DFT results

niobium molybdenum oxide (Nb2MoO8) (space group P1), Mo interstitial (Mo_i)
functional: r²SCAN with HSE06 band edges
(4+/5+) level relative to the valence band maximum: 2.03 eV
(4+/5+) level's depth below the conduction band minimum: 1.27 eV

B10 H4 K4 O19 (space group C2/c), H vacancy defect (v_H), 8f site at (0.17, 0.09, 0.85)
functional: r²SCAN with HSE06 band edges
(0/1+) level relative to the valence band maximum: 1.07 eV
(0/1+) level's depth below the conduction band minimum: 5.94 eV
(1-/0) level relative to the valence band maximum: 2.02 eV
(1-/0) level's depth below the conduction band minimum: 4.99 eV

TiSn3O8 (space group Immm), N on O's site, site 4h at 0 0.2 0.5
functional: r²SCAN with HSE06 band edges
(2+/3+) level relative to the valence band maximum: 0.62 eV

diamond-cubic germanium (space group Fd-3m), In–Al complex (In_Ge–Al_Ge)
functional: r2SCAN
(1-/0) level relative to the valence band maximum: 0.04 eV
(2-/1-) level relative to the valence band maximum: 0.28 eV

stibnite-type bismuth(III) sulfide, Cl-on-S substitution (Cl_S), direct coordinates 0.21 0.25 0.31, Wyckoff symbol 4c
functional: r²SCAN+rVV10 with HSE06 band edges
remark: further charges may be stable
(1-/1+) level relative to the valence band maximum: 1.90 eV
(1-/1+) level's depth below the conduction band minimum: 0.08 eV

ZnAl2Se4 (space group I-4), interstitial Al
functional: r²SCAN with HSE06 band edges
(1-/1+) level relative to the valence band maximum: 3.11 eV
(1-/1+) level's depth below the conduction band minimum: 0.19 eV

lanthanum magnesium nickel oxide (La2MgNiO6) (space group R-3), La vacancy defect (v_La)
functional: HSE06
remark: further charges may be stable
(1-/1+) level relative to the valence band maximum: 0.68 eV
(1-/1+) level's depth below the conduction band minimum: 1.99 eV
(2-/1-) level relative to the valence band maximum: 0.93 eV
(2-/1-) level's depth below the conduction band minimum: 1.74 eV

Sr3Ta6Si4O26 (space group P-62m), Ta vacancy
functional: HSE06
(2+/3+) level relative to the valence band maximum: 0.94 eV

rhombohedral perovskite LAO, N–Hf complex (N_O–Hf_Al)
functional: HSE06
(0/2+) level relative to the valence band maximum: 1.39 eV
(0/2+) level's depth below the conduction band minimum: 4.07 eV

pretulite (scandium orthophosphate), S-on-O substitution (S_O)
functional: r²SCAN with HSE06 band edges
(2+/4+) level relative to the valence band maximum: 0.55 eV

Ba1 O6 Pd1 Te1 (space group P312), La-on-Ba substitution (La_Ba)
functional: r²SCAN with HSE06 band edges
remark: further charges may be stable
(0/1+) level relative to the valence band maximum: 2.27 eV
(0/1+) level's depth below the conduction band minimum: 1.05 eV

Cd1 Cu2 S1 Se3 Sn1 (space group Cm), Sb-on-Sn substitution (Sb_Sn)
functional: HSE06
(0/1+) level relative to the valence band maximum: 0.55 eV
(0/1+) level's depth below the conduction band minimum: 0.18 eV

alpha-zinc metaphosphate, Zn vacancy defect (v_Zn)
functional: HSE06
remark: further charges may be stable
(0/2+) level relative to the valence band maximum: 1.30 eV
(0/2+) level's depth below the conduction band minimum: 5.78 eV
(2-/0) level relative to the valence band maximum: 1.76 eV
(2-/0) level's depth below the conduction band minimum: 5.32 eV

zirconium tin selenide (Zr3Sn2Se8) (space group C2/m), vanadium-on-Zr substitution, Wyckoff position 4h (0, 0.26, 0.5)
functional: HSE06
remark: further charges may be stable
(2-/1-) level relative to the valence band maximum: 0.53 eV
(2-/1-) level's depth below the conduction band minimum: 0.37 eV

magnesium zinc oxide (Mg4ZnO5) (space group C2/m), Mg interstitial (Mg_i)
functional: r²SCAN with HSE06 band edges
remark: further charges may be stable
(1+/2+) level relative to the valence band maximum: 3.81 eV
(1+/2+) level's depth below the conduction band minimum: 1.59 eV
(0/1+) level relative to the valence band maximum: 4.39 eV
(0/1+) level's depth below the conduction band minimum: 1.01 eV

zinc blende indium(III) phosphide, Ta-on-In substitution (Ta_In)
functional: HSE06
(1+/2+) level relative to the valence band maximum: 0.48 eV
(1+/2+) level's depth below the conduction band minimum: 0.93 eV
(0/1+) level relative to the valence band maximum: 0.91 eV
(0/1+) level's depth below the conduction band minimum: 0.51 eV

Cu2HgSiTe3S (space group Cm), N on S's site
functional: DD-RSH-CAM
(1-/0) level relative to the valence band maximum: 0.20 eV
(1-/0) level's depth below the conduction band minimum: 0.77 eV

Ag2CdSnSeS3 (space group Cm), F on Se's site
functional: HSE06
remark: further charges may be stable
(1-/1+) level relative to the valence band maximum: 1.06 eV
(1-/1+) level's depth below the conduction band minimum: 0.06 eV

Ca4 Ge1 P4 (space group P42/nmc), C-on-P substitution (C_P)
functional: HSE06
(2+/3+) level relative to the valence band maximum: 0.04 eV
(2+/3+) level's depth below the conduction band minimum: 0.77 eV
(1+/2+) level relative to the valence band maximum: 0.17 eV
(1+/2+) level's depth below the conduction band minimum: 0.63 eV
(0/1+) level relative to the valence band maximum: 0.27 eV
(0/1+) level's depth below the conduction band minimum: 0.54 eV

B2 C2 Mg1 (space group Cmce), C vacancy defect (v_C), 8f site at (0, 0.08, 0.77)
functional: HSE06
remark: further charges may be stable
(1+/2+) level relative to the valence band maximum: 0.85 eV
(1+/2+) level's depth below the conduction band minimum: 1.04 eV
(0/1+) level relative to the valence band maximum: 1.16 eV
(0/1+) level's depth below the conduction band minimum: 0.73 eV

LaAs2 (space group P21/c), Si on As's site, site 4e at 0.28 0.62 0.45
functional: HSE06
(1-/0) level relative to the valence band maximum: 0.16 eV
(1-/0) level's depth below the conduction band minimum: 0.24 eV

GaAl4P5 (space group Imm2), interstitial Al
functional: r²SCAN with HSE06 band edges
remark: further charges may be stable
(1+/3+) level relative to the valence band maximum: 0.85 eV
(1+/3+) level's depth below the conduction band minimum: 1.43 eV

copper titanium selenide (Cu2TiSe3) (space group C2/m), Cu interstitial (Cu_i)
functional: DD-RSH-CAM
(0/1+) level relative to the valence band maximum: 0.51 eV
(0/1+) level's depth below the conduction band minimum: 0.42 eV

zinc beryllium telluride (ZnBeTe2) (space group Pmn21), Be interstitial (Be_i)
functional: HSE06
(1+/2+) level relative to the valence band maximum: 0.55 eV
(1+/2+) level's depth below the conduction band minimum: 2.02 eV
(0/1+) level relative to the valence band maximum: 0.99 eV
(0/1+) level's depth below the conduction band minimum: 1.58 eV
(2-/0) level's depth below the conduction band minimum: 0.29 eV